Simulation summary

| Compound | System | Functional | Remark | Result |
|---|---|---|---|---|
| interstitial proton bonded to nitrogen at a (10-10)-oriented 180° domain wall of wurtzite GaN | inversion domain boundary of zigzag IDB* type, charge state +1, wall area per defect 99 Å² | r2SCAN on r2SCAN+rVV10 geometries | not checked against measurements; uncorrected for its images' field, which can attract the wall | trapping energy of the defect at the domain wall, positive if attractive 0.547 eV; absolute value of the defect energy difference between the two domains 0.000 eV |
| Hf(Zr) substitutional point defect at the 180° domain wall with (010) wall plane in FE orthorhombic Pca2_1 ZrO2 | Pbca-like wall, tetragonal mode reversed, polar layers in registry, charge state 0, defect at (0, 0, 0) in the nonpolar parent cell, one defect per 54 Å² of wall | r2SCAN+rVV10 | not checked against measurements | trapping energy of the defect at the domain wall, positive if attractive 0.004 eV; absolute value of the defect energy difference between the two domains 0.001 eV |
| wurtzite AlN with As replacing N at the 180° domain wall on (21-30) | IDB*-type boundary kinked every 2½ cells, advancing by displacement of its kinks, defect in the 0 charge state, 82 Å² of wall per defect | r2SCAN on r2SCAN+rVV10 geometries | not checked against measurements; a deeper place may be missing | trapping energy of the defect at the domain wall, positive if attractive 0.068 eV |
| Al in place of Hf paired with a vacancy of O at the 180° domain wall on (010) in polar orthorhombic (Pca21) Hf0.5Zr0.5O2 | with the tetragonal pattern kept and the polar layers in register, cations ordered in planes that alternate along c, charge +1, defect at (0, 0, 0) and (0.25, -0.25, 0.25) of the non-polar parent's cell, 3-fold O site, one defect per 53 Å² of wall | HSE06 on r2SCAN+rVV10 geometries | not checked against measurements; the defect partly reverses its neighbours; the wall slides freely from some places; uncorrected for its images' field, which can attract the wall | trapping energy of the defect at the domain wall, positive if attractive 0.278 eV |
| N in place of O at the 180° domain wall on (100) in polar orthorhombic (Pca21) HfO2 | with the tetragonal pattern kept and the polar layers in register, charge -1, defect at (0.25, 0.25, 0.25) of the non-polar parent's cell, 4-fold O site, one defect per 51 Å² of wall | r2SCAN on r2SCAN+rVV10 geometries | not checked against measurements; the fixed cell favours places midway through a step; uncorrected for its images' field, which can attract the wall | trapping energy of the defect at the domain wall, positive if attractive 0.093 eV |
| Ta in place of Hf paired with N in place of O at the 180° domain wall on (010) in polar orthorhombic (Pca21) HfO2 | wall conserving the tetragonal pattern and polar-layer registry, q = 0 complex involving a 3-coordinate O site, at (0, 0, 0) and (0.25, -0.25, 0.25) in the paraelectric parent cell, one per 53 Å² of wall | HSE06 on r2SCAN+rVV10 geometries | not checked against measurements | trapping energy of the defect at the domain wall, positive if attractive 0.106 eV; absolute value of the defect energy difference between the two domains 0.492 eV |
| Ca dopant on the Ba sublattice at the (100)-plane 180° domain wall in tetragonal BaTiO3 | a and b constrained to SrTiO3 substrate values, total defect charge q = 0, defect at x, y, z = (0, 0, 0) in the non-polar parent phase cell, one per 65 Å² of wall area | r2SCAN+rVV10 | not checked against measurements; the defect partly reverses its neighbours | trapping energy of the defect at the domain wall, positive if attractive 0.000 eV; absolute value of the defect energy difference between the two domains 0.000 eV |
| a vacancy of Al at the 180° domain wall on (11-20) in wurtzite AlN | the armchair inversion boundary, charge -3, one defect per 107 Å² of wall | r2SCAN+rVV10 | not checked against measurements; uncorrected for its images' field, which can attract the wall | trapping energy of the defect at the domain wall, positive if attractive 0.412 eV; absolute value of the defect energy difference between the two domains 0.000 eV |
| a proton bound to O at the 180° domain wall on (11-20) in R3c LiNbO3 | the Y wall, charge +1, defect at (0.625, 0.875, 0.25) of the non-polar parent's rhombohedral cell, one defect per 82 Å² of wall | r2SCAN+rVV10 | not checked against measurements; uncorrected for its images' field, which can attract the wall | trapping energy of the defect at the domain wall, positive if attractive 0.114 eV; absolute value of the defect energy difference between the two domains 0.016 eV |
| proton bound to O at the head-to-tail 90° domain wall on (101) in tetragonal PbTiO3 | defect charge +1, position (0.5, 0.5, 0) in the cell of the nonpolar reference structure, wall area per defect 89 Å² | r2SCAN+rVV10 | not checked against measurements; the periodic cell distorts the wall's potential step; uncorrected for its images' field, which can attract the wall | trapping energy of the defect at the domain wall, positive if attractive 0.132 eV; absolute value of the defect energy difference between the two domains 0.029 eV |
| wurtzite ZnO with Mg replacing Zn at the 180° domain wall on (11-20) | one defect of charge 0 per 116 Å² of armchair inversion boundary | r2SCAN on r2SCAN+rVV10 geometries | not checked against measurements | trapping energy of the defect at the domain wall, positive if attractive 0.012 eV; absolute value of the defect energy difference between the two domains 0.000 eV |
| Sc_Al + O_N complex at the (10-10)-plane 180° domain wall in wurtzite AlN | zigzag-type inversion domain wall (IDB*), charge +1, defect occupying (0.333, 0.667, 0) and (-0.333, 0.333, 0) of the non-polar reference cell, one per 93 Å² of wall | HSE06 on r2SCAN+rVV10 geometries | not checked against measurements; uncorrected for its images' field, which can attract the wall | trapping energy of the defect at the domain wall, positive if attractive 0.207 eV; absolute value of the defect energy difference between the two domains 0.000 eV |
| Sm in place of Hf at the 180° domain wall on (010) in polar orthorhombic (Pca21) Hf0.5Zr0.5O2 | with the tetragonal pattern reversed and the polar layers in register, which is locally Pbca, cations ordered in planes that alternate along c, charge -1, defect at (0, 0, 0) of the non-polar parent's cell, one defect per 53 Å² of wall | HSE06 on r2SCAN+rVV10 geometries | not checked against measurements; uncorrected for its images' field, which can attract the wall | trapping energy of the defect at the domain wall, positive if attractive 0.063 eV; absolute value of the defect energy difference between the two domains 0.000 eV |
| wurtzite AlN with P replacing N at the 180° domain wall on (21-30) | IDB*-type boundary kinked every 2½ cells, advancing by displacement of its kinks, defect in the 0 charge state, 82 Å² of wall per defect | LDA on r2SCAN+rVV10 geometries | not checked against measurements; a deeper place may be missing | trapping energy of the defect at the domain wall, positive if attractive 0.051 eV |
| a vacancy of O at the 180° domain wall on (100) in polar orthorhombic (Pca21) Hf0.5Zr0.5O2 | with the tetragonal pattern reversed and the polar layers in register, cations ordered in planes that alternate along c, charge +2, defect at (0.25, 0.75, 0.25) of the non-polar parent's cell, 3-fold O site, one defect per 51 Å² of wall | LDA on r2SCAN+rVV10 geometries | not checked against measurements; the wall slides freely from some places; the wall is held partway through a step, so it depends on the defects' spacing; uncorrected for its images' field, which can attract the wall | trapping energy of the defect at the domain wall, positive if attractive 0.982 eV |
| wurtzite AlN with Ti replacing Al at the 180° domain wall on (11-20) | one defect of charge +1 per 107 Å² of armchair inversion boundary | HSE06 on r2SCAN+rVV10 geometries | not checked against measurements; uncorrected for its images' field, which can attract the wall | trapping energy of the defect at the domain wall, positive if attractive 0.083 eV; absolute value of the defect energy difference between the two domains 0.000 eV |
| La(Hf) substitutional point defect at the 180° domain wall with (010) wall plane in FE orthorhombic Pca2_1 HfO2 | defect at (0, 0, 0) of the nonpolar prototype cell, charge state -1, one per 53 Å² of a wall that preserves the tetragonal pattern and polar-layer registry | HSE06 on r2SCAN+rVV10 geometries | not checked against measurements; uncorrected for its images' field, which can attract the wall | trapping energy of the defect at the domain wall, positive if attractive 0.216 eV; absolute value of the defect energy difference between the two domains 0.002 eV |
| Mg_Al + O_N complex at the (10-10)-plane 180° domain wall in wurtzite AlN | zigzag-type inversion domain wall (IDB*), charge 0, defect occupying (0.333, 0.667, 0) and (-0.333, 0.333, 0) of the non-polar reference cell, one per 93 Å² of wall | PBEsol on r2SCAN+rVV10 geometries | not checked against measurements | trapping energy of the defect at the domain wall, positive if attractive 0.203 eV; absolute value of the defect energy difference between the two domains 0.000 eV |
| Fe in place of Ti paired with a vacancy of O at the head-to-tail 90° domain wall on (101) in tetragonal PbTiO3 | charge +1, defect at (0.5, 0.5, 0.5) and (1, 0.5, 0.5) of the non-polar parent's cell, one defect per 89 Å² of wall | r2SCAN on r2SCAN+rVV10 geometries | not checked against measurements; the periodic cell distorts the wall's potential step; uncorrected for its images' field, which can attract the wall | trapping energy of the defect at the domain wall, positive if attractive 0.026 eV; absolute value of the defect energy difference between the two domains 0.505 eV |
| vacant O site at the 180° domain wall lying in the (010) plane of the polar o-phase (Pca2₁) of ZrO2 | q = +2, O site (CN 4), defect at frac. coords. (0.25, 0.25, 0.25) of the nonpolar parent, Pbca-type DW with tetragonal mode flipped and polar layers in register, DW area 54 Å²/defect | HSE06 on r2SCAN+rVV10 geometries | not checked against measurements; uncorrected for its images' field, which can attract the wall | trapping energy of the defect at the domain wall, positive if attractive 0.001 eV; absolute value of the defect energy difference between the two domains 0.002 eV |
| Gd in place of Hf at the 180° domain wall on (100) in polar orthorhombic (Pca21) HfO2 | with the tetragonal pattern kept and the polar layers in register, charge -1, defect at (0.5, 0, 0.5) of the non-polar parent's cell, one defect per 51 Å² of wall | LDA on r2SCAN+rVV10 geometries | not checked against measurements; the fixed cell favours places midway through a step; uncorrected for its images' field, which can attract the wall | trapping energy of the defect at the domain wall, positive if attractive 0.038 eV |
| Ce(Hf) substitutional point defect at the 180° domain wall with (010) wall plane in FE orthorhombic Pca2_1 HfO2 | Pbca-like wall, tetragonal mode reversed, polar layers in registry, charge state 0, defect at (0, 0, 0) in the nonpolar parent cell, one defect per 53 Å² of wall | LDA on r2SCAN+rVV10 geometries | not checked against measurements | trapping energy of the defect at the domain wall, positive if attractive 0.014 eV; absolute value of the defect energy difference between the two domains 0.000 eV |
| Si(Hf) substitutional point defect at the 180° domain wall with (010) wall plane in FE orthorhombic Pca2_1 Hf0.5Zr0.5O2 | same tetragonal pattern in both domains, no polar-layer offset, cation species alternating by plane along [001], defect charge 0, site (0, 0, 0) of the nonpolar parent cell, wall area per defect 53 Å² | PBEsol on r2SCAN+rVV10 geometries | not checked against measurements; the defect partly reverses its neighbours | trapping energy of the defect at the domain wall, positive if attractive 0.927 eV; absolute value of the defect energy difference between the two domains 0.000 eV |
| Sc(Hf) substitutional point defect at the 180° domain wall with (010) wall plane in FE orthorhombic Pca2_1 Hf0.5Zr0.5O2 | Pbca-like DW, reversed tetragonal mode, in-register polar layers, c-layered cations, q = -1, defect at nonpolar parent position (0, 0, 0), A_DW = 53 Å² per defect | HSE06 on r2SCAN+rVV10 geometries | not checked against measurements; uncorrected for its images' field, which can attract the wall | trapping energy of the defect at the domain wall, positive if attractive 0.021 eV; absolute value of the defect energy difference between the two domains 0.000 eV |
| wurtzite AlN with a pair of Sc atoms on Al sites at the 180° domain wall on (11-20) | armchair-type inversion boundary, defect complex of charge 0 at fractional coordinates (0.333, 0.667, 0) and (-0.667, -0.333, 0) of the nonpolar parent phase, one per 107 Å² of wall | LDA on r2SCAN+rVV10 geometries | not checked against measurements | trapping energy of the defect at the domain wall, positive if attractive 0.056 eV; absolute value of the defect energy difference between the two domains 0.000 eV |
| Al(Hf) substitutional point defect at the 180° domain wall with (100) wall plane in FE orthorhombic Pca2_1 HfO2 | defect at (0.5, 0, 0.5) of the nonpolar prototype cell, charge state -1, one per 51 Å² of a wall that preserves the tetragonal pattern and polar-layer registry | LDA on r2SCAN+rVV10 geometries | not checked against measurements; the wall slides freely from some places; the fixed cell favours places midway through a step; the wall is held partway through a step, so it depends on the defects' spacing; uncorrected for its images' field, which can attract the wall | trapping energy of the defect at the domain wall, positive if attractive 0.488 eV |
| W in place of Hf at the 180° domain wall on (010) in polar orthorhombic (Pca21) Hf0.5Zr0.5O2 | with the tetragonal pattern kept and the polar layers in register, cations ordered in planes that alternate along c, charge +2, defect at (0, 0, 0) of the non-polar parent's cell, one defect per 53 Å² of wall | HSE06 on r2SCAN+rVV10 geometries | not checked against measurements; the wall slides freely from some places; uncorrected for its images' field, which can attract the wall | trapping energy of the defect at the domain wall, positive if attractive 0.680 eV |
| Ca in place of Ga at the 180° domain wall on (10-10) in wurtzite GaN | the zigzag inversion boundary IDB*, charge -1, one defect per 99 Å² of wall | HSE06 on r2SCAN+rVV10 geometries | not checked against measurements; uncorrected for its images' field, which can attract the wall | trapping energy of the defect at the domain wall, positive if attractive 0.188 eV; absolute value of the defect energy difference between the two domains 0.000 eV |
| Y_Al + O_N complex at the (11-20)-plane 180° domain wall in wurtzite AlN | armchair-type inversion boundary, defect complex of charge +1 at fractional coordinates (0.333, 0.667, 0) and (-0.333, 0.333, 0) of the nonpolar parent phase, one per 107 Å² of wall | r2SCAN on r2SCAN+rVV10 geometries | not checked against measurements; uncorrected for its images' field, which can attract the wall | trapping energy of the defect at the domain wall, positive if attractive 0.103 eV; absolute value of the defect energy difference between the two domains 0.000 eV |
| Y(Hf) substitutional point defect at the 180° domain wall with (010) wall plane in FE orthorhombic Pca2_1 HfO2 | with the tetragonal pattern reversed and the polar layers in register, which is locally Pbca, at +1% biaxial strain across the polar axis, charge -1, defect at (0, 0, 0) of the non-polar parent's cell, one defect per 53 Å² of wall | r2SCAN+rVV10 | not checked against measurements; uncorrected for its images' field, which can attract the wall | trapping energy of the defect at the domain wall, positive if attractive 0.050 eV; absolute value of the defect energy difference between the two domains 0.000 eV |
| Hf in place of Ga at the 180° domain wall on (21-30) in wurtzite GaN | an IDB* with a kink every 2½ cells, whose step moves those kinks, charge +1, one defect per 87 Å² of wall | r2SCAN+rVV10 | not checked against measurements; uncorrected for its images' field, which can attract the wall | trapping energy of the defect at the domain wall, positive if attractive 0.123 eV; absolute value of the defect energy difference between the two domains 0.000 eV |
| a vacancy of O at the 180° domain wall on (010) in polar orthorhombic (Pca21) HfO2 | with the tetragonal pattern reversed and the polar layers in register, which is locally Pbca, charge 0, defect at (0.25, 0.75, 0.25) of the non-polar parent's cell, 3-fold O site, one defect per 53 Å² of wall | LDA on r2SCAN+rVV10 geometries | not checked against measurements | trapping energy of the defect at the domain wall, positive if attractive 0.016 eV; absolute value of the defect energy difference between the two domains 0.000 eV |